Computed values

crystal; space group; case; method; calculated band gap [eV]
Mn-Co-Sn compound MnCo2Sn; Fm-3m, no. 225; (111) in-plane biaxial strain of +1%; HSEsol; 0.00